* monoclinic ZrO2 in P21/c, Ni on Zr's site, charge -1, spin 1/2, about C1 symmetry, nucleus: Zr with 7 O at 2.05 to 2.30 Å, 3.8 Å from the atom with the most spin: r2SCAN on HSE06 geometries (remark: hardly checked against measurements for such a metal; the isotropic part is numerically unsure by about 3 MHz; the isotropic part lacks core polarization; in a test radical the isotropic part was over 25% off the all-electron value) isotropic component of the ⁹¹Zr hyperfine tensor 4.36 MHz
* HfZrO4 in Pc, Si on Hf's site next to W on Hf's site, polar orthorhombic phase, Hf and Zr in alternate (001) planes, charge 0, spin 1, about C1 symmetry, nucleus: Zr with 7 O at 2.06 to 2.26 Å, 3.35 Å from the atom with the most spin: PBEsol on HSE06 geometries (remark: hardly checked against measurements for such a metal; the isotropic part is numerically unsure by about 3 MHz; the isotropic part lacks core polarization) isotropic component of the ⁹¹Zr hyperfine tensor -9.91 MHz
* zircon (ZrSiO4), complex formed by aluminum at the silicon position and a vacant oxygen site, charge +2, spin 1/2, about C1 symmetry, nucleus: Zr with 8 O at 2.10 to 2.28 Å, 2.24 Å from the atom with the most spin: hybrid DFT (HSE06) (remark: the isotropic part is numerically unsure by about 3 MHz; the isotropic part lacks core polarization) isotropic component of the ⁹¹Zr hyperfine tensor 9.07 MHz